First-principles data

Q: What does v2-sregTM give for the Mo1 Zr5(110) surface (space group P4/mmm) (film 4.7 angstroms in thickness)?
A: The D(E) averaged from about 0.2 eV below to about 0.2 eV above E_F is 1.314 states/eV per atom.

Q: What does r2SCAN give for the (110) surface of NiCuTe (space group F-43m) (10.2 Å film)?
A: The D(E) averaged from about 0.2 eV below to about 0.2 eV above E_F is 0.478 states/eV per atom.

Task: estimate the PBEsol result for the Ba2 Ca1 O6 Ta1(010) surface (space group C2/m) (film 8.9 angstroms in thickness).
Answer: D(E) averaged from about 0.2 eV below to about 0.2 eV above E_F 1.021 states/eV per atom

Task: estimate the PBEsol result for a (0001) thin film of Nb1 Ru3 (thickness ≈ 9 Å).
Answer: D(E) averaged from about 0.2 eV below to about 0.2 eV above E_F 0.971 states/eV per atom

Task: estimate the LDA result for the Ca1 Ga2 La2 Ni4(110) surface (space group C2/m) (film 7.6 angstroms in thickness).
Answer: D(E) averaged from about 0.2 eV below to about 0.2 eV above E_F 0.672 states/eV per atom

Q: What does HISS give for Ir1 Nd1 Si3 (space group I4mm)?
A: The D(E) averaged from about 0.2 eV below to about 0.2 eV above E_F is 0.216 states/eV per atom, the DOS spin polarization near E_F is -2.39 % and the largest local magnetic moment (spin contribution) is 3.016 Bohr magnetons.

Q: What does rev-vdW-DF2 give for the Ga1 Hf2 N1(10-10) surface (space group P63/mmc) (film 13.8 angstroms in thickness)?
A: The D(E) averaged from about 0.2 eV below to about 0.2 eV above E_F is 0.501 states/eV per atom.

Q: What does HSE06 give for the (010) surface of Sc6Te2Se (space group C2/m) (5.7 Å film)?
A: The D(E) averaged from about 0.2 eV below to about 0.2 eV above E_F is 0.600 states/eV per atom.